Simulation summary

r²SCAN gives Sr2Pd3Ge (R-3m, no. 166) a formation energy of -0.70 eV/atom.